AlGa$_3$As$_2$Sb$_2$ (space group C2); B3PW91 (remark: doubtful: it includes the strain energy of another functional's geometry); formation energy referenced to the I-42d phases of Al$_2$AsSb and Ga$_2$AsSb 2.255 meV per atom